Calculated properties

r²SCAN run on GdPtZn2 (Cmcm), (112) surface finished: surface energy = 1.22 J/m²